Computed values

According to GGA-PBEsol, ordered Hf0.25Ti0.75Sn2 (space group P422) (remark: doubtful: the cell and its end members may not have kept one structure) has a mixing energy relative to HfSn2 and TiSn2 in the I4/mcm structure of 2.636 meV/atom.
At the r²SCAN+D3(BJ)-ATM level, ordered Hf0.75Ti0.25Sn2 (space group P422) (remark: doubtful: the cell and its end members may not have kept one structure) shows a mixing energy relative to HfSn2 and TiSn2 in the I4/mcm structure of 3.990 meV/atom.
At the PET-OMat-S (machine-learned potential) level, ordered Hf0.5Ti0.5Sn2 (space group I422) (remark: doubtful: the cell and its end members may not have kept one structure) shows a mixing energy relative to HfSn2 and TiSn2 in the I4/mcm structure of 10.73 meV/atom.